Computed values

compound	space group	theory	calculated energy band gap [eV]
ZnAuF₇	Pmma	r²SCAN+rVV10	1.52
SnBiSb₂	R3m	r²SCAN+rVV10	0.00
Y₂SiO₄S	Pbcm	r²SCAN	3.02
hafnium germanate (HfGeO₄)	P2₁/c	HSE	5.31
Sr₇Pt₇GaAlF₄₈	P1	r²SCAN0	5.19
BeAlB₃O₇	C222₁	HSE	7.78
Rb(HNO₃)₃(NO₃)	R3	HSE	5.37
Hf2TaAlC2	P63/mmc	r²SCAN	0.00